Relaxed structures from a DFT study of atomic I adsorbed on Si-terminated tetragonal WSi2(112) precovered with 6.4 Br per nm²

They can include metastable forms and reference structures, such as a clean host or a free molecule. Learned potentials proposed many of the starting structures, and made any amorphous part.

A slab (Br8ISi60W24), relaxed in rev-vdW-DF2 with the first 48 atoms held:
93
Lattice="12.8777 0 0 -3.2607 9.6582 0 0 0 25" pbc="T T F"
Si 3.079 3.092 6
Si 9.518 3.092 6
Si -0.154 6.311 6
Si 6.285 6.311 6
Si 3.051 9.531 6
Si 9.49 9.531 6
Si 5.51 2.3 6.67
Si 11.949 2.3 6.67
Si 2.276 5.519 6.67
Si 8.715 5.519 6.67
Si -0.957 8.739 6.67
Si 5.482 8.739 6.67
W 1.479 1.485 7.322
W 7.918 1.485 7.322
W 4.685 4.705 7.322
W 11.124 4.705 7.322
W 1.451 7.924 7.322
W 7.89 7.924 7.322
Si 3.887 0.671 7.973
Si 10.326 0.671 7.973
Si 0.654 3.89 7.973
Si 7.093 3.89 7.973
Si 3.86 7.109 7.973
Si 10.299 7.109 7.973
Si 3.085 3.098 8.643
Si 9.524 3.098 8.643
Si -0.148 6.317 8.643
Si 6.29 6.317 8.643
Si 3.057 9.537 8.643
Si 9.496 9.537 8.643
W 5.493 2.283 9.294
W 11.932 2.283 9.294
W 2.26 5.503 9.294
W 8.699 5.503 9.294
W -0.973 8.722 9.294
W 5.465 8.722 9.294
Si 1.462 1.468 9.946
Si 7.901 1.468 9.946
Si 4.668 4.688 9.946
Si 11.107 4.688 9.946
Si 1.435 7.907 9.946
Si 7.874 7.907 9.946
Si 3.893 0.676 10.616
Si 10.332 0.676 10.616
Si 0.66 3.896 10.616
Si 7.099 3.896 10.616
Si 3.866 7.115 10.616
Si 10.304 7.115 10.616
W 3.087 3.076 11.289
W 9.511 3.081 11.264
W -0.149 6.317 11.259
W 6.281 6.304 11.297
W 3.035 9.535 11.251
W 9.493 9.533 11.258
Si 5.438 2.349 11.904
Si 11.962 2.28 11.872
Si 2.29 5.508 11.895
Si 8.705 5.51 11.876
Si -0.96 8.737 11.874
Si 5.44 8.702 12.089
Si 8.067 1.403 12.582
Si 1.443 7.938 12.606
Si 1.467 1.454 12.745
Si 11.116 4.681 12.729
Si 7.9 7.949 12.71
Si 4.713 4.697 12.853
W 0.643 3.908 13.111
W 10.322 7.109 13.114
W 10.436 0.727 13.197
W 7.167 3.916 13.217
W 3.797 7.126 13.234
W 3.897 0.607 13.257
Si 9.578 3.059 13.835
Si 6.495 6.242 13.85
Si -0.188 6.263 13.843
Si 9.529 9.472 13.845
Si 2.953 3.337 13.866
Si 6.242 1.566 14.011
Si -0.763 2.324 14.488
Si 9.119 5.372 14.489
Si -0.94 8.607 14.494
Si 2.643 8.99 14.528
Si 2.127 5.662 14.559
Si 5.17 7.535 15.251
Br 3.37 1.878 15.64
Br 6.306 9.595 15.617
Br 6.642 3.12 15.797
Br 9.181 5.384 16.747
Br -1.197 8.489 16.746
Br 12.096 2.267 16.752
Br 1.874 5.306 16.785
Br 2.462 9.029 16.812
I 5.42 6.592 17.511

A slab (Br8ISi60W24), relaxed in rev-vdW-DF2 with the first 48 atoms held:
93
Lattice="12.8777 0 0 -3.2607 9.6582 0 0 0 25" pbc="T T F"
Si 3.079 3.092 6
Si 9.518 3.092 6
Si -0.154 6.311 6
Si 6.285 6.311 6
Si 3.051 9.531 6
Si 9.49 9.531 6
Si 5.51 2.3 6.67
Si 11.949 2.3 6.67
Si 2.276 5.519 6.67
Si 8.715 5.519 6.67
Si -0.957 8.739 6.67
Si 5.482 8.739 6.67
W 1.479 1.485 7.322
W 7.918 1.485 7.322
W 4.685 4.705 7.322
W 11.124 4.705 7.322
W 1.451 7.924 7.322
W 7.89 7.924 7.322
Si 3.887 0.671 7.973
Si 10.326 0.671 7.973
Si 0.654 3.89 7.973
Si 7.093 3.89 7.973
Si 3.86 7.109 7.973
Si 10.299 7.109 7.973
Si 3.085 3.098 8.643
Si 9.524 3.098 8.643
Si -0.148 6.317 8.643
Si 6.29 6.317 8.643
Si 3.057 9.537 8.643
Si 9.496 9.537 8.643
W 5.493 2.283 9.294
W 11.932 2.283 9.294
W 2.26 5.503 9.294
W 8.699 5.503 9.294
W -0.973 8.722 9.294
W 5.465 8.722 9.294
Si 1.462 1.468 9.946
Si 7.901 1.468 9.946
Si 4.668 4.688 9.946
Si 11.107 4.688 9.946
Si 1.435 7.907 9.946
Si 7.874 7.907 9.946
Si 3.893 0.676 10.616
Si 10.332 0.676 10.616
Si 0.66 3.896 10.616
Si 7.099 3.896 10.616
Si 3.866 7.115 10.616
Si 10.304 7.115 10.616
W 3.079 3.109 11.249
W 9.495 3.091 11.268
W -0.168 6.324 11.266
W 6.288 6.29 11.257
W 3.063 9.526 11.283
W 9.484 9.519 11.272
Si 5.513 2.297 11.881
Si 11.927 2.332 11.875
Si 8.755 5.449 11.894
Si 2.262 5.523 11.882
Si -0.963 8.725 11.871
Si 5.439 8.7 12.089
Si 4.677 4.711 12.622
Si 7.822 8.04 12.582
Si 1.455 1.486 12.734
Si 7.937 1.482 12.713
Si 1.43 7.933 12.767
Si 11.086 4.709 12.857
W 3.867 0.696 13.1
W 0.667 3.915 13.122
W 10.399 0.74 13.176
W 3.847 7.067 13.231
W 10.366 7.17 13.23
W 7.032 3.894 13.297
Si 6.194 0.077 13.835
Si 2.962 3.114 13.828
Si -0.165 6.307 13.841
Si 9.508 9.563 13.841
Si 9.656 3.039 13.882
Si 7.986 6.219 14.03
Si -0.746 2.316 14.493
Si 5.158 2.514 14.51
Si 2.156 5.647 14.533
Si 5.726 5.934 14.526
Si -0.936 8.941 14.481
Si 4.311 8.444 15.214
Br 6.419 9.473 15.585
Br 9.582 6.594 15.787
I 8.16 3.26 15.934
Br -0.868 8.884 16.742
Br 4.865 2.283 16.754
Br 12.07 2.279 16.763
Br 1.915 5.333 16.762
Br 5.717 5.836 16.823
Br 3.442 8.677 17.255

A slab (Br8ISi60W24), relaxed in rev-vdW-DF2 with the first 48 atoms held:
93
Lattice="12.8777 0 0 -3.2607 9.6582 0 0 0 25" pbc="T T F"
Si 3.079 3.092 6
Si 9.518 3.092 6
Si -0.154 6.311 6
Si 6.285 6.311 6
Si 3.051 9.531 6
Si 9.49 9.531 6
Si 5.51 2.3 6.67
Si 11.949 2.3 6.67
Si 2.276 5.519 6.67
Si 8.715 5.519 6.67
Si -0.957 8.739 6.67
Si 5.482 8.739 6.67
W 1.479 1.485 7.322
W 7.918 1.485 7.322
W 4.685 4.705 7.322
W 11.124 4.705 7.322
W 1.451 7.924 7.322
W 7.89 7.924 7.322
Si 3.887 0.671 7.973
Si 10.326 0.671 7.973
Si 0.654 3.89 7.973
Si 7.093 3.89 7.973
Si 3.86 7.109 7.973
Si 10.299 7.109 7.973
Si 3.085 3.098 8.643
Si 9.524 3.098 8.643
Si -0.148 6.317 8.643
Si 6.29 6.317 8.643
Si 3.057 9.537 8.643
Si 9.496 9.537 8.643
W 5.493 2.283 9.294
W 11.932 2.283 9.294
W 2.26 5.503 9.294
W 8.699 5.503 9.294
W -0.973 8.722 9.294
W 5.465 8.722 9.294
Si 1.462 1.468 9.946
Si 7.901 1.468 9.946
Si 4.668 4.688 9.946
Si 11.107 4.688 9.946
Si 1.435 7.907 9.946
Si 7.874 7.907 9.946
Si 3.893 0.676 10.616
Si 10.332 0.676 10.616
Si 0.66 3.896 10.616
Si 7.099 3.896 10.616
Si 3.866 7.115 10.616
Si 10.304 7.115 10.616
W 3.091 3.087 11.283
W 9.512 3.082 11.274
W -0.155 6.328 11.251
W 6.263 6.309 11.268
W 3.055 9.511 11.254
W 9.478 9.543 11.266
Si 11.943 2.286 11.872
Si 2.278 5.517 11.877
Si 8.693 5.553 11.88
Si -0.971 8.742 11.882
Si 5.526 8.668 11.895
Si 5.466 2.26 12.09
Si 7.848 1.607 12.579
Si 1.444 7.928 12.616
Si 4.699 4.702 12.705
Si 11.101 4.706 12.734
Si 1.461 1.492 12.768
Si 7.855 7.931 12.859
W 0.635 3.914 13.102
W 10.315 7.134 13.123
W 3.878 0.622 13.231
W 10.397 0.73 13.229
W 7.159 3.96 13.18
W 3.794 7.12 13.274
Si 9.533 3.121 13.848
Si 2.96 3.294 13.836
Si -0.262 6.327 13.832
Si 9.485 9.525 13.843
Si 6.445 6.255 13.883
Si 4.748 9.448 14.019
Si 11.981 2.485 14.481
Si 8.907 5.529 14.502
Si 1.95 5.729 14.502
Si -1.063 8.852 14.531
Si 2.495 9.137 14.531
Si 4.333 1.998 15.215
Br 6.419 3.06 15.589
Br 4.97 6.521 15.691
Br 9.609 0.104 15.779
Br -0.815 2.421 16.741
Br 1.809 5.475 16.747
Br -1.278 8.531 16.761
Br 2.546 9.011 16.818
I 8.822 5.522 17
Br 3.488 2.18 17.268

A slab (Br8ISi60W24), relaxed in rev-vdW-DF2 with the first 48 atoms held:
93
Lattice="12.8777 0 0 -3.2607 9.6582 0 0 0 25" pbc="T T F"
Si 3.079 3.092 6
Si 9.518 3.092 6
Si -0.154 6.311 6
Si 6.285 6.311 6
Si 3.051 9.531 6
Si 9.49 9.531 6
Si 5.51 2.3 6.67
Si 11.949 2.3 6.67
Si 2.276 5.519 6.67
Si 8.715 5.519 6.67
Si -0.957 8.739 6.67
Si 5.482 8.739 6.67
W 1.479 1.485 7.322
W 7.918 1.485 7.322
W 4.685 4.705 7.322
W 11.124 4.705 7.322
W 1.451 7.924 7.322
W 7.89 7.924 7.322
Si 3.887 0.671 7.973
Si 10.326 0.671 7.973
Si 0.654 3.89 7.973
Si 7.093 3.89 7.973
Si 3.86 7.109 7.973
Si 10.299 7.109 7.973
Si 3.085 3.098 8.643
Si 9.524 3.098 8.643
Si -0.148 6.317 8.643
Si 6.29 6.317 8.643
Si 3.057 9.537 8.643
Si 9.496 9.537 8.643
W 5.493 2.283 9.294
W 11.932 2.283 9.294
W 2.26 5.503 9.294
W 8.699 5.503 9.294
W -0.973 8.722 9.294
W 5.465 8.722 9.294
Si 1.462 1.468 9.946
Si 7.901 1.468 9.946
Si 4.668 4.688 9.946
Si 11.107 4.688 9.946
Si 1.435 7.907 9.946
Si 7.874 7.907 9.946
Si 3.893 0.676 10.616
Si 10.332 0.676 10.616
Si 0.66 3.896 10.616
Si 7.099 3.896 10.616
Si 3.866 7.115 10.616
Si 10.304 7.115 10.616
W -0.155 6.328 11.25
W 3.091 3.087 11.284
W 9.512 3.082 11.274
W 6.263 6.309 11.266
W 3.054 9.511 11.254
W 9.479 9.543 11.266
Si 11.943 2.286 11.872
Si 2.277 5.516 11.881
Si 8.693 5.553 11.877
Si -0.971 8.742 11.883
Si 5.526 8.666 11.891
Si 5.466 2.262 12.091
Si 7.847 1.61 12.581
Si 1.443 7.929 12.618
Si 4.698 4.702 12.705
Si 11.1 4.705 12.733
Si 1.46 1.493 12.768
Si 7.855 7.93 12.859
W 0.634 3.915 13.104
W 10.315 7.133 13.124
W 3.878 0.625 13.231
W 10.397 0.729 13.226
W 7.16 3.964 13.18
W 3.795 7.119 13.278
Si 9.532 3.122 13.845
Si 2.957 3.292 13.843
Si -0.264 6.325 13.833
Si 9.485 9.524 13.842
Si 6.437 6.26 13.88
Si 4.752 9.444 14.014
Si 11.968 2.494 14.482
Si 8.902 5.537 14.499
Si 1.942 5.735 14.512
Si -1.066 8.855 14.533
Si 2.501 9.149 14.526
Si 4.341 1.996 15.216
Br 6.42 3.071 15.593
Br 4.962 6.516 15.697
Br 9.604 0.103 15.773
Br 12.024 2.407 16.742
Br 8.814 5.518 16.768
Br -1.3 8.525 16.761
Br 2.586 9.066 16.816
I 1.72 5.481 16.984
Br 3.501 2.144 17.273

A slab (Br8Si60W24), relaxed in rev-vdW-DF2 with the first 48 atoms held:
92
Lattice="12.8777 0 0 -3.2607 9.6582 0 0 0 25" pbc="T T F"
Si 3.079 3.092 6
Si 9.518 3.092 6
Si -0.154 6.311 6
Si 6.285 6.311 6
Si 3.051 9.531 6
Si 9.49 9.531 6
Si 5.51 2.3 6.67
Si 11.949 2.3 6.67
Si 2.276 5.519 6.67
Si 8.715 5.519 6.67
Si -0.957 8.739 6.67
Si 5.482 8.739 6.67
W 1.479 1.485 7.322
W 7.918 1.485 7.322
W 4.685 4.705 7.322
W 11.124 4.705 7.322
W 1.451 7.924 7.322
W 7.89 7.924 7.322
Si 3.887 0.671 7.973
Si 10.326 0.671 7.973
Si 0.654 3.89 7.973
Si 7.093 3.89 7.973
Si 3.86 7.109 7.973
Si 10.299 7.109 7.973
Si 3.085 3.098 8.643
Si 9.524 3.098 8.643
Si -0.148 6.317 8.643
Si 6.29 6.317 8.643
Si 3.057 9.537 8.643
Si 9.496 9.537 8.643
W 5.493 2.283 9.294
W 11.932 2.283 9.294
W 2.26 5.503 9.294
W 8.699 5.503 9.294
W -0.973 8.722 9.294
W 5.465 8.722 9.294
Si 1.462 1.468 9.946
Si 7.901 1.468 9.946
Si 4.668 4.688 9.946
Si 11.107 4.688 9.946
Si 1.435 7.907 9.946
Si 7.874 7.907 9.946
Si 3.893 0.676 10.616
Si 10.332 0.676 10.616
Si 0.66 3.896 10.616
Si 7.099 3.896 10.616
Si 3.866 7.115 10.616
Si 10.304 7.115 10.616
W 3.034 9.539 11.245
W 3.089 3.07 11.291
W 9.508 3.087 11.267
W -0.148 6.316 11.263
W 6.281 6.3 11.279
W 9.496 9.533 11.257
Si 5.446 2.343 11.904
Si 11.962 2.278 11.874
Si 2.292 5.511 11.894
Si 8.696 5.522 11.876
Si -0.956 8.736 11.876
Si 5.446 8.711 12.069
Si 8.062 1.413 12.598
Si 1.454 7.94 12.626
Si 1.467 1.452 12.746
Si 11.107 4.687 12.746
Si 4.715 4.696 12.815
Si 7.886 7.925 12.759
W 0.642 3.908 13.11
W 10.326 7.109 13.116
W 10.432 0.725 13.198
W 7.155 3.941 13.215
W 3.829 7.101 13.192
W 3.907 0.605 13.257
Si 9.567 3.076 13.845
Si -0.176 6.26 13.85
Si 9.516 9.472 13.846
Si 2.944 3.319 13.851
Si 6.366 6.307 13.875
Si 6.235 1.588 14.028
Si 12.053 2.376 14.493
Si 9.008 5.442 14.479
Si 2.168 5.641 14.543
Si -0.932 8.606 14.49
Si 2.733 8.984 14.515
Si 5.002 7.351 15.54
Br 3.382 1.878 15.632
Br 6.276 9.547 15.558
Br 6.603 3.17 15.795
Br 9.02 5.515 16.737
Br -1.172 8.491 16.743
Br 12.075 2.345 16.75
Br 2.13 5.305 16.79
Br 2.508 9.025 16.809
